Computed values

With r2SCAN+rVV10, we obtain for an isolated slab with 6 metal-atom layers built from bulk P21/c ZrO2 in the (010) orientation (O → 2 F substitution, 2 per 27 Å² on each side) (remark: not checked against measurements) an effective coordination number in cation layer 1 from the surface, averaged over both faces of 6.5, an effective coordination number in cation layer 2 from the surface, averaged over both faces of 6.7 and an effective coordination number in cation layer 3 from the surface, averaged over both faces of 6.7.